With r²SCAN, we obtain for PtSi15C16 (I-42m) a G of 162 GPa and a Young's modulus of 391 GPa. Calculations on In2WO6 (P212121) with r²SCAN yield a G of 62 GPa and a Young's modulus of 164 GPa.